First-principles data

compound; symmetry; system; method; remark; result
NiAl₅; I4/mcm, no. 140; -; SevenNet-l3i5 (machine-learned potential); -; "single-crystal elastic constant C44 28.46 GPa; Hill-averaged Poisson ratio 0.360; speed of sound (longitudinal, polycrystalline) 6.356 km/s; transverse elastic wave velocity in the polycrystal 2.969 km/s; Debye temperature ΘD from the average sound velocity 397.9 K"
HfZrSnS6; R3; -; HSE06+D3(BJ); -; atomic volume 21.7 Å³ per atom
SrMgPtGe2; I-4m2; +2.25% biaxial strain in the (001) plane, other dimensions held; r2SCAN; -; "average distance from each atom to its closest neighbor 2.768 angstrom; minimum first-shell coordination distance d_min of Pt 2.651 angstrom; longest Pt bond length in the first coordination shell 2.651 angstrom"
YNiGa; P6̄m2, no. 187; -; MACE-MPA-0 (machine-learned potential); -; "Voigt–Reuss–Hill shear modulus 30.10 GPa; E_VRH 81.22 GPa; single-crystal elastic constant C11 133.2 GPa; single-crystal elastic constant C12 91.21 GPa; single-crystal elastic constant C13 60.78 GPa; single-crystal elastic constant C33 123.3 GPa"
MgAcSnBr; R3̄m, no. 166; -; SevenNet-0+D3(BJ) (machine-learned potential); -; atomic volume 31.5 Å³ per atom
Ta₂C; R3̄m, no. 166; lattice fixed to that of Hf₂C; TPSS; -; "average DOS within approximately ±0.2 eV of the Fermi level 0.652 states/eV per atom; mean carrier speed at the Fermi energy 2.819 10⁵ m/s"
InGa2Al3As4Bi2; Cm; -; r2SCAN; -; "D_calc 5.482 g/cm^3; average distance from each atom to its closest neighbor 2.526 angstrom; cell length a 15.66 angstrom; lattice parameter b 4.207 angstrom; c-axis lattice parameter 10.07 angstrom; β (conventional cell) 105.9 deg"
AgCu₂; P6₃/mmc, no. 194; -; optB88-vdW; -; min. optical phonon freq. at Γ (imag. as negative) 30.88 1/cm
ordered YTe₀.₅Se₀.₅; R3m, no. 160; +1.5% [112̄0] uniaxial strain, lateral dimensions fixed; r2SCAN; -; "average distance from each atom to its closest neighbor 2.917 angstrom; minimum first-shell coordination distance d_min of Y 2.827 angstrom; longest Y bond length in the first coordination shell 3.165 angstrom"
Mg₄SSe₂Te; P4̄m2, no. 115; +1.6% uniaxial strain parallel to [110]; r2SCAN; -; calculated min. direct gap 2.766 eV
RbAlSi; P6̄m2, no. 187; -; PBEsol; -; "hole effective mass (harmonic mean over directions) 0.255 m₀; Voigt–Reuss–Hill shear modulus 22.58 GPa; E_VRH 55.30 GPa; single-crystal elastic constant C11 102.8 GPa; single-crystal elastic constant C12 32.81 GPa"
double perovskite Ba₂LuTaO₆; -; -; DD-r²SCANH; doubtful: the cell's symmetry or starting geometry may have kept it from a lower structure; calculated bandgap 6.02 eV
CrFe₄Pt; F4̄3m, no. 216; -; mBEEF; -; magnetic moment 2.57 Bohr magnetons per atom
orthorhombic VIr; -; +2.4% [010] uniaxial strain, lateral dimensions fixed; HSE06; -; calculated bandgap 0.00 eV
FeNi2MgN; P4/mmm; -; LDA; -; "average DOS within approximately ±0.4 eV of the Fermi level 0.920 states/eV per atom; spin polarisation in the vicinity of the Fermi level -9.32 %; largest atomic spin magnetic moment 1.246 Bohr magnetons"
Cs2TeS2; Cmc21; -; LDA; -; me* 0.59 m₀